First-principles data

compound  symmetry  functional  remark  result
NbTiFeO6  P42nm, No. 102  HSE06  -  calculated min. direct gap 3.36 eV
SrRh6Ge3Si  P-6m2  r²SCAN  -  R at λ = 450 nm 49 %; R at λ = 550 nm 55 %; R at λ = 633 nm 55 %; R at λ = 650 nm 55 %
NbHf3B4  Amm2, No. 38  r²SCAN  -  dNN(B–B) 1.87 angstrom; dNN(Nb–B) 2.45 angstrom; dNN(Hf–B) 2.49 angstrom
Mn3Sn5Br16  Cm  r2SCAN+U+rVV10  -  ΔEf -0.94 eV atom⁻¹
CrTiVS4  Cm  r²SCAN  -  electron DOS effective mass 3.4 m₀; effective DOS Nc (T = 300 K) 1.6e+20 cm^-3; gap to the next-higher conduction band in the same spin channel 0.13 eV; effective mass of a hole (m*h) 1.8 m₀; density-of-states mass md* for holes 2.9 m₀; effective valence band density of states (300 K) 1.2e+20 cm^-3
RaMn2P2  I4/mmm  r²SCAN  -  ΔE_hull 0.0 meV per atom; cohesive energy 3.94 eV atom⁻¹; density 5.94 g/cm^3; formation energy with SOC -0.999 eV atom⁻¹
MoNdO4Br  P-1, No. 2  r²SCAN  4f levels left out  calculated min. direct gap 2.65 eV
InPd8Mg2  C2/m, No. 12  r²SCAN  -  L* value 81; CIE a* 0.00; CIELAB yellow-blue coordinate b* 4; chroma (C*ab) 4
Tl2NbOCl5  I4mm  r2SCAN+rVV10  -  electric field gradient Vzz at Tl -5.56 ×10²¹ V/m²; η of the EFG at Tl 0.90; electric field gradient Vzz at Nb -13.3 ×10²¹ V/m²; η of the EFG at Nb 0.00; Nb NQCC (absolute value) 103 MHz; highest nuclear quadrupole resonance frequency of niobium 17.2 MHz
Suzuki-type MgLi6Br8  Fm-3m, No. 225  r²SCAN  -  energy separation ΔE to the next valence band 0.00 eV
Pt5Nb  Cmmm, No. 65  r²SCAN  -  dNN(Nb–Pt) 2.73 angstrom; dNN(Pt–Pt) 2.75 angstrom
Rh2NiYSi2  Imma, No. 74  r²SCAN  -  volume-normalised absorption cross-section of a small spherical particle in water over 400–700 nm 16 μm²/μm³; volume-normalised absorption cross-section of a small spherical particle in water over 700–1350 nm 5.1 μm²/μm³
Sc2Ti2SbAs  I4mm  r²SCAN  -  compression modulus 101 GPa
GaZn3Pt6  P21/m, No. 11  r²SCAN  -  dNN(Pt–Zn) 2.59 angstrom; dNN(Pt–Ga) 2.61 angstrom; dNN(Pt–Pt) 2.69 angstrom
Sn2Ba3O7  Cmmm, No. 65  r2SCAN+rVV10  -  mh* along a 1.6 m₀; hole effective mass along [010] 3.4 m₀; hole effective mass along [001] 5.1 m₀
Ga2IrCo  P4/mmm, No. 123  r²SCAN  -  modulus of rigidity 87.3 GPa; Young's modulus of elasticity 230 GPa; Poisson ratio 0.32; density 12.7 g/cm^3; hydrostatic bulk modulus 211 GPa; universal anisotropy index A^U 0.41
PaLuO4  P4/mmm, No. 123  r²SCAN  -  me* 1.60 m₀
ScAgSrS3  P21/m, No. 11  r²SCAN  -  volume per atom 21.8 Å3/atom
Eu2BaSi3O10  P21/m, No. 11  r²SCAN  -  saturation magnetic polarisation Js 0.63 T
Cu3PdZr4  Cm, No. 8  r²SCAN  -  hyperbolic window width 0.00 eV; mean imaginary dielectric constant ε₂ due to interband transitions at wavelengths of 800 to 2500 nm 53
Zn23Dy6  Fm-3m, No. 225  r²SCAN  -  electronic DOS at the Fermi energy 0.31 per eV per atom
Bi6In5  Immm, No. 71  r2SCAN+rVV10  -  real part of the dielectric function at 633 nm -23; imaginary permittivity ε″ at 633 nm 30
Li2Co3MnO8  C2/m  r2SCAN+U  -  dNN(Co–O) 1.87 angstrom; dNN(Li–O) 1.89 angstrom; dNN(Mn–O) 1.89 angstrom
InPd8Sb2  Cm, No. 8  r²SCAN  -  dNN(Pd–Sb) 2.59 angstrom; dNN(Pd–In) 2.63 angstrom